Computed values

With HSE06+SOC, we obtain for conduction-band electrons in cubic Y3ScO6 [Ia-3] a Seebeck coefficient at 600 K (doping 1e+18 per cm³) of -527 μV/K, a Seebeck coefficient at 600 K (doping 1e+19 per cm³) of -330 μV/K, a Seebeck coefficient at 600 K (doping 1e+20 per cm³) of -150 μV/K and a Seebeck coefficient at 600 K (doping 1e+21 per cm³) of -41 μV/K.